Computed values

Task: estimate the PBEsol result for the (110) surface of NbRuRhAl in P4mm (4.2 Å film).
Answer: calculated band gap 0.00 eV

Q: What does HSE06 give for the (10-10) surface plane of hexagonal MgCsBr3 in P63/mmc (film thickness 6.5 Å)?
A: The calculated band gap is 5.36 eV.

Q: What does PBEsol give for monoclinic Cu10Ag4PtNi in Pm?
A: The calculated band gap is 0.00 eV.

Q: What does r2SCAN give for RbZnInAs2 in C2/m?
A: The calculated band gap is 0.77 eV.

Task: estimate the LDA result for the (1 0 0) surface plane of tetragonal Ga4Ca in I4/mmm (film thickness 8.6 Å).
Answer: calculated band gap 0.00 eV

Q: What does HISS give for a (100)-cut slab of Ni2Si (ca. 8 Å thick, outermost nickel exchanged for cobalt)?
A: The calculated band gap is 0.00 eV.

Task: estimate the LDA result for the (1 1 0) surface plane of tetragonal InAg4Sc5 in P4/mmm (film thickness 9.6 Å).
Answer: calculated band gap 0.00 eV

Task: estimate the HSE06 result for La2CoPtO6 in P21/c.
Answer: calculated band gap 2.98 eV

Q: What does PBEsol give for orthorhombic PdCoRu2W2Si6 in Fmm2?
A: The calculated band gap is 0.00 eV.

Task: estimate the r²SCAN+rVV10 result for hexagonal ZnPbSe2 in P63mc.
Answer: calculated band gap 0.85 eV

Q: What does r²SCAN+D3(BJ)-ATM give for TiRuIrSn in Imm2?
A: The calculated band gap is 0.00 eV.

Q: What does HSE06 give for LiAg2PSe4 in I-42m?
A: The calculated band gap is 1.89 eV.